Calculated properties

Task: estimate the DFT (PBEsol) result for hexagonal lanthanum(III) oxide (P-3m1) ([0001] axis strained uniaxially by -3.6%).
Answer: effective mass of electrons 1.16 m₀

Task: estimate the DFT (PBEsol) result for In2AlPSb2 (I-4m2) (remark: doubtful: the gap is so narrow that the bands may be inverted).
Answer: effective mass of electrons 0.02 m₀

Q: What does DFT (PBE) give for calcite (calcium carbonate)?
A: The effective mass of electrons is 1.97 m₀.

Q: What does DFT (LDA) give for K3AgBr4 (potassium silver bromide) (Pm-3m)?
A: The effective mass of electrons is 0.27 m₀.

Task: estimate the DFT (PBEsol) result for rocksalt caesium hydride.
Answer: effective mass of electrons 0.43 m₀

Task: estimate the LAK result for InB2N2P (P3m1).
Answer: effective mass of electrons 0.23 m₀

Q: What does DFT (PBEsol) give for TiSiC2 (P-4m2)?
A: The effective mass of electrons is 0.50 m₀.

Q: What does DFT (PBEsol) give for cotunnite-type barium diiodide?
A: The effective mass of electrons is 0.56 m₀.

Task: estimate the optB88-vdW result for antimony thiophosphate (I-4).
Answer: effective mass of electrons 0.88 m₀

Task: estimate the SCAN result for ordered Sc0.5In0.5N (R-3m).
Answer: effective mass of electrons 0.72 m₀

Task: estimate the DFT (LDA) result for zincblende hafnium monocarbide (F-43m) (remark: doubtful: the gap is so narrow that the bands may be inverted).
Answer: effective mass of electrons 0.62 m₀

Task: estimate the DFT (PBE) result for dolomite CaMgC2O6 (R-3) ((0001) biaxial strain, ε = -3%) (remark: doubtful).
Answer: effective mass of electrons 2.12 m₀

Task: estimate the DFT (LDA) result for chalcopyrite lithium gallium ditelluride.
Answer: effective mass of electrons 0.47 m₀

Task: estimate the DFT (PBE) result for ordered Cd0.75Hg0.25S (P-4m2).
Answer: effective mass of electrons 0.07 m₀

Q: What does DFT (PBE) give for FeSeS (P2/m) (1 + 1 superlattice)?
A: The effective mass of electrons is 1.96 m₀.

Task: estimate the WC result for HgBe2S3 (mercury beryllium sulfide) (P3m1).
Answer: effective mass of electrons 0.22 m₀